At the r2SCAN+rVV10 level, the etch step (*Si)GeHF2 → *SiF + GeHF(g) (GeHF leaving) on Si(111) covered by 1 ML H (one per top Si atom) (1.15 nm² cell) shows a Si-F separation at the saddle point (bond formed in the reaction) of 2.07 angstrom, a germanium-fluorine distance in the transition-state geometry, for the bond that breaks of 1.92 angstrom, a germanium-silicon distance in the transition-state geometry, for the bond that breaks of 2.50 angstrom and a lower bound on the imaginary frequency of the transition state of 214 cm^-1.